Within GGA-PBEsol, cubic SnPb₃Se₄ in Pm3̄m, No. 221 (remark: doubtful: the cell and its end members may not have kept one structure) is found to have an energy of mixing from PbSe and SnSe in the Fm-3m structure of 5.368 meV/atom.